Simulation summary

Within LDA (VWN), Co4CuNb (F-43m) is found to have a computed band gap of 0.00 eV.